Computed values

When SnO (P213) is calculated with r²SCAN, the density is 6.16 g/cm³, the energy above competing phases is 150 meV/atom and the cohesive energy is 4.30 eV/atom. When SnO (P4/nmm) is measured, the cohesive energy is 837.1 kJ/mol (enthalpy of atomisation at 298.15 K). When SnO (tP4, P4/nmm) is measured, the density is 6.45 g/cm³.